Calculated properties

When the cleavage of the In–O bond by H2O2 (O–O bond retained) in water for the In(OH)2(H2O)-OIn(OH)2(H2O) cluster model of In2O3 (3 further explicit waters, etchant at 1 mol/L, a path on which the metal first binds the new group) is calculated with ωB97M-V/SMD//B3LYP-D4 (remark: this method missed its lab check; the metal has fewer neighbors than in many solids, so may react far more easily than its film; the metal may hold too few waters; ωB97M-V's barriers on metals are below measured ones; forms with a further bridge, which can be much lower, were left out), the Gibbs energy barrier at 25 °C (largest rise from the reactants or any minimum reached first) is 43.6 kJ/mol and the log10 of the Eyring rate per bond in s⁻¹ (25 °C, 1 mol/L of etchant) is 5.2.

When polar orthorhombic ZrO2 (space group 29) with cation-site Er at 6.25% and compensating O vacancies on 1.56% of the O sublattice ((001) film at +2% biaxial strain, one quasi-random Zr30Er2O63 cell, single domain, axis 1 the long one and 3 along the polarization as counted from fluorite) is calculated with r2SCAN (remark: not checked against measurements), the elastic constant C44 is 74 GPa, the elastic constant C55 is 49 GPa and the elastic constant C66 is 83 GPa.

We ran PBEsol on B atoms dispersed at random in the lattice interstices of Ti (space group P63/mmc) (12.0 per 100 lattice sites) (remark: the lattice partly rebuilt itself on relaxing; a cell changed shape, which a film might not allow) and found that its typical distance from B to the nearest B is 3.50 Å, its typical distance from B to the nearest Ti is 2.17 Å and its typical distance from Ti to the nearest Ti is 2.70 Å.

When tetragonal YC2 (space group I4/mmm) is calculated with r2SCAN + spin-orbit coupling (remark: not checked against measurements), the ballistic conductance per area (across the (001) plane) is 0.820 ×10¹⁵ S/m², the ballistic conductance per area (across the (100) plane) is 0.656 ×10¹⁵ S/m², the ballistic conductance per area (across the (110) plane) is 0.604 ×10¹⁵ S/m², the ballistic conductance per area (across the (101) plane) is 0.707 ×10¹⁵ S/m², the ballistic conductance per area (across the (111) plane) is 0.646 ×10¹⁵ S/m² and the ballistic conductance per area (mean over all planes) is 0.702 ×10¹⁵ S/m².

We ran harmonic transition-state theory on rev-vdW-DF2 on the loss of one CH3N(CH3)CH2CHN(CH3)CH3 ligand from Ni(CH3N(CH3)CH2CHN(CH3)CH3)Cl2* to form NiCl2* and CH3N(CH3)CH2CHN(CH3)CH3* on silicon-terminated NiSi2(111) (remark: this method missed its lab check on barriers; the path may rise further; only an estimate, as no saddle converged) and found that its log10 of the forward rate constant in s⁻¹ (200 °C) is 12.1, its log10 of the forward rate constant in s⁻¹ (300 °C) is 12.2, its log10 of the forward rate constant in s⁻¹ (400 °C) is 12.2 and its log10 of the backward rate constant in s⁻¹ (300 °C, per site at unit coverages) is -2.6.

We ran transition-state theory on RPBE//r2SCAN+rVV10 on the reaction O-SiH(NMe2)2* + N2O → O-Si(NMe2)2(OH)* + N2 (oxidant's insertion; following O-H* + SiH(NMe2)3 → O-SiH(NMe2)2* + HNMe2; the grafted Si is bonded to one O of the surface) on α-cristobalite SiO2(101) with 4.9 Q3 silanols (single Si-OH) per nm² (1.63 nm² cell) (remark: not checked against measurements) and found that its log10 of the rate of crossing the barrier in s⁻¹ (from the gas at 1 Torr, per free site, 100 °C) is -21.2, its log10 of the rate of crossing the barrier in s⁻¹ (from the gas at 1 Torr, per free site, 200 °C) is -16.0, its log10 of the rate of crossing the barrier in s⁻¹ (from the gas at 1 Torr, per free site, 300 °C) is -12.6 and its log10 of the rate of crossing the barrier in s⁻¹ (from the gas at 1 Torr, per free site, 400 °C) is -10.1.

We ran r2SCAN-D4//ωB97X-D3(BJ) on the gas-phase dissociative ionization e⁻ + HfCl2(OMe) → HfCl2 + OCH3⁺ (rearranged) + 2 e⁻ (remark: not checked against measurements) and found that its thermochemical threshold energy at 0 K is 12.75 eV.

We ran r2SCAN+rVV10 on polar orthorhombic (Pca21) Hf0.5Zr0.5O2 with Al on 6.25% of the cation sites and compensating vacancies on 1.56% of the O sites ((111) film at 0% biaxial strain, one quasi-random Hf15Zr15Al2O63 cell, lowest unconstrained path found for polarization reversal in 32 formula units) (remark: the saddle is unconfirmed) and found that its volume per cation site (at the transition state) is 33.37 Å³ and its theoretical band gap (at the transition state) is 4.1 eV.

We ran r2SCAN+rVV10 on the reaction Si-O + NH3 → Si-NH2 + H-O of one molecule with one Si-O bond in amorphous-phase Al2SiO5 (at one 1.6 Å bond picked for a low product, with the attacked Si bonded to 4 O, and the leaving O to 1 Si and 1 Al at an angle of 156° to the bond, before the molecule comes) (remark: a learned potential made the glass) and found that its Bader charge of the attacked Si is 3.24 e and its Bader charge of the leaving O is -1.63 e.

We ran rev-vdW-DF2 on r2SCAN+rVV10 geometries on one W atom on free-standing monolayer 1H-MoSe2 with two Se vacancies, one in each face and as close as they can be (remark: not checked against measurements; leaving the opening costs more) and found that its barrier to pass through the sheet from where it lands is 2.28 eV.

We ran RPBE//r2SCAN+rVV10 on the removal of one surface atom as H2O(g) on initially clean m-ZrO2(-111) with an adsorbed HCl density of 5.3 × 10¹⁴ cm⁻² (1.33 nm² cell) (remark: not checked against measurements; a rebuilt layer, which a real surface needn't reach; an upper bound) and found that its removal energy (at the easiest site found, with any ligands taken from the surface) is 0.83 eV.

When the reaction cyclo[SiSiSi]* → SiSiSi* on Ru(10-15) is calculated with r2SCAN+rVV10//rev-vdW-DF2 (remark: not checked against measurements; an adsorbate's atoms are at most weakly bonded to each other), the reaction energy (each species adsorbed separately) is -1.00 eV.